DFT results

SrW6Br6Cl8 (R-3) by r²SCAN → net magnetic moment μ 0.00 Bohr magnetons per atom
LaSeS (P4bm) by r²SCAN → net magnetic moment μ 0.00 Bohr magnetons per atom
Al2GaN3 (P63mc) by HSE06 → net magnetic moment μ 0.00 Bohr magnetons per atom
Nb4SiC3 (P63/mmc) by r²SCAN → net magnetic moment μ 0.00 Bohr magnetons per atom
PbHg3Au8O16 (P-4) by r²SCAN+rVV10 → net magnetic moment μ 0.00 Bohr magnetons per atom
Ba4Si4O11 (P21) by r²SCAN → net magnetic moment μ 0.00 Bohr magnetons per atom
ZnNb2N (P63/mmc) by GGA-PBEsol → net magnetic moment μ 0.00 Bohr magnetons per atom
double perovskite YBa2SbO6 (Fm-3m) by r²SCAN → net magnetic moment μ 0.00 Bohr magnetons per atom
gallium selenate (R-3) by HSE06 → net magnetic moment μ 0.00 Bohr magnetons per atom
Al5CuW2 (P-4m2) by r²SCAN → net magnetic moment μ 0.00 Bohr magnetons per atom
GaSbTe (R-3m) by r²SCAN+D4 → net magnetic moment μ 0.00 Bohr magnetons per atom
Na2InGaGe4 (Cc) by r²SCAN → net magnetic moment μ 0.00 Bohr magnetons per atom
Tl2Pt3Se2 (R-3m) by r²SCAN → net magnetic moment μ 0.00 Bohr magnetons per atom
Y6Li2N7 (R-3m) by r²SCAN (remark: the magnetic order is undecided) → net magnetic moment μ 0.05 Bohr magnetons per atom
TaErSrBaO6 (Cm) by r²SCAN+rVV10 (remark: 4f moments left out) → net magnetic moment μ 0.00 Bohr magnetons per atom
ZnGeAsP (Cc) by r²SCANh → net magnetic moment μ 0.00 Bohr magnetons per atom
FeMn2Si6 (P4/mmm) by r²SCAN → net magnetic moment μ 0.00 Bohr magnetons per atom
ordered Mg0.5Zn0.5Al2S4 (F-43m) by r²SCAN → net magnetic moment μ 0.00 Bohr magnetons per atom
CdCa2O2Cl2 (C2/m) by HSE06 → net magnetic moment μ 0.00 Bohr magnetons per atom
boron nitride (P63/mmc) by r²SCAN → net magnetic moment μ 0.00 Bohr magnetons per atom
LiGaO2 (I-42d) by r²SCAN → net magnetic moment μ 0.00 Bohr magnetons per atom
Ru4Zr2ScEr (P4mm) by r²SCAN (remark: 4f moments left out) → net magnetic moment μ 0.00 Bohr magnetons per atom
TaSc2C2N (P-3m1) by r²SCAN → net magnetic moment μ 0.00 Bohr magnetons per atom
Na4CaFe3P4O16 (P2/m) by r²SCAN+U (remark: the magnetic order is undecided) → net magnetic moment μ 0.14 Bohr magnetons per atom
Ni3Ge4 (C2/m) by r²SCAN → net magnetic moment μ 0.00 Bohr magnetons per atom
Li3Se4 (P-1) by r²SCAN+rVV10 → net magnetic moment μ 0.00 Bohr magnetons per atom
Ta2K2O5 (P42/mmc) by r²SCAN → net magnetic moment μ 0.00 Bohr magnetons per atom
Ti2CSe (P63/mmc) by r²SCAN → net magnetic moment μ 0.00 Bohr magnetons per atom
Hf5Te4 (I4/m) by r²SCAN → net magnetic moment μ 0.00 Bohr magnetons per atom
VKO2 (C2/m) by r²SCAN+U → net magnetic moment μ 0.00 Bohr magnetons per atom
Ga6GeAs4Te5 (Imm2) by r²SCAN → net magnetic moment μ 0.00 Bohr magnetons per atom
Ir6Sn5Bi (P-6) by r²SCAN → net magnetic moment μ 0.00 Bohr magnetons per atom